Simulation summary

| Formula | Symmetry | Method | Result |
|---|---|---|---|
| ScAgGa2 | Cmcm | r2SCAN | ρλ along the worst axis 18.7 ×10⁻¹⁶ Ω m² |
| CeEuAu2 | P2_1/m | r2SCAN | ρλ along the worst axis 24.2 ×10⁻¹⁶ Ω m²; current spin polarisation P -27 % |
| SrCu2Al5 | Immm | r2SCAN | ρλ along the worst axis 21.3 ×10⁻¹⁶ Ω m² |
| CaMg5Rh2 | Immm | r2SCAN | ρλ along the worst axis 20.4 ×10⁻¹⁶ Ω m² |
| Y4Mg5 | I4/mmm | r2SCAN | ρλ along the worst axis 35.4 ×10⁻¹⁶ Ω m²; current spin polarisation P 2 % |
| Hf4C2SbTe | P-6m2 | r2SCAN | ρλ along the worst axis 50.0 ×10⁻¹⁶ Ω m² |
| RhCu2Zn3 | Cmmm | r2SCAN | ρλ along the worst axis 13.6 ×10⁻¹⁶ Ω m² |
| TbNi3Ga2 | P6/mmm | r2SCAN | ρλ along the worst axis 40.8 ×10⁻¹⁶ Ω m² |
| LaScPt2Sn2 | P-3m1 | r2SCAN | ρλ along the worst axis 22.8 ×10⁻¹⁶ Ω m² |
| YScAu2 | P4/mmm | r2SCAN | ρλ along the worst axis 17.3 ×10⁻¹⁶ Ω m² |
| LaMgRh | Pnma | r2SCAN | ρλ along the worst axis 43.1 ×10⁻¹⁶ Ω m² |
| Ca2CuRhN2 | Pmmm | r2SCAN | ρλ along the worst axis 267 ×10⁻¹⁶ Ω m² |
| K3NpV2S6 | C2/m | r2SCAN | ρλ along the worst axis 398 ×10⁻¹⁶ Ω m²; current spin polarisation P 100 % |
| Ca2Ru2Ga | Immm | r2SCAN | ρλ along the worst axis 63.2 ×10⁻¹⁶ Ω m² |
| Ba2MgPt4Zn3 | P-4m2 | r2SCAN | ρλ along the worst axis 32.7 ×10⁻¹⁶ Ω m² |
| TiNb6Mn2 | C2/m | r2SCAN | ρλ along the worst axis 22.3 ×10⁻¹⁶ Ω m² |
| Nb2AuAl | P4/mmm | r2SCAN | ρλ along the worst axis 18.4 ×10⁻¹⁶ Ω m² |
| Ta14NbIr | Cmmm | r2SCAN | ρλ along the worst axis 13.3 ×10⁻¹⁶ Ω m² |
| Ti5Sn | P-62m | r2SCAN | ρλ along the worst axis 26.8 ×10⁻¹⁶ Ω m²; current spin polarisation P -16 % |
| Na2CePaS4 | P2/m | r2SCAN | ρλ along the worst axis 173 ×10⁻¹⁶ Ω m² |
| MgHfNb2N4 | P2/m | r2SCAN | ρλ along the worst axis 22.5 ×10⁻¹⁶ Ω m² |
| CaMg2In5 | I4/mmm | r2SCAN | ρλ along the worst axis 14.8 ×10⁻¹⁶ Ω m² |
| Ag6AlF12 | R-3 | r2SCAN | ρλ along the worst axis 595 ×10⁻¹⁶ Ω m²; current spin polarisation P -100 % |
| Y2Ni4InSn3 | P-4m2 | r2SCAN | ρλ along the worst axis 17.2 ×10⁻¹⁶ Ω m² |